MACE-MPA-0 (machine-learned potential) run on SrBiBS4 in P-1, neutral H interstitial, 28-atom cell, from the pure elements finished: formation energy = 0.7 eV